Computed values

LDA predicts that tetragonal Ti2SiO2 (I-4m2) (remark: without LO-TO splitting) has a maximum zone-center phonon frequency (no LO-TO splitting) of 694 cm⁻¹.
SevenNet-0 (machine-learned potential) gives monoclinic AlNbO4 (P21) (remark: without LO-TO splitting) a maximum zone-center phonon frequency (no LO-TO splitting) of 917 cm⁻¹.